First-principles data

one S atom on free-standing monolayer 1H-WS2 with one S vacancy in the upper face, landing geometry for approach from above | r²SCAN+rVV10 | largest harmonic wavenumber from the guest-only partial Hessian (sheet frozen): 371 1/cm | 2nd largest harmonic wavenumber from the guest-only partial Hessian (sheet frozen): 333 1/cm | fixed-sheet ν̃_harm of the 3rd highest guest mode: 332 1/cm